compound & space group & case & method & result \\
\hline
ZrIr4Ga & F-43m & - & LDA & volume 15.9 A^3/atom \\
AuZn$_3$ & R$\bar{3}$m, #166 & - & PBEsol & mass density 10.95 g/cc; avg. NN distance r$_{NN}$ 2.668 Å; cell parameter a 2.838 Å; c 25.64 Å; average of the 12 shortest interatomic distances from the Zn site 2.757 Å \\
rock-salt NSc & Fm$\bar{3}$m, #225 & (001)-plane biaxial strain: -3%, cell clamped out of plane & PBEsol & near-Fermi-level density of states (DOS, window half-width ≈ 0.2 eV) 0.037 states/eV per atom; ΔE vs. the undeformed cell 38.17 meV/atom; average in-plane stress (tensile positive) -19.48 GPa \\
BaO$_6$PbSn$_2$ & P4/mmm, #123 & uniaxial [110] strain of +1.6%, laterally clamped & PBEsol & ΔE vs. the undeformed cell 2.779 meV/atom; axial stress under uniaxial loading (tensile positive) 4.225 GPa \\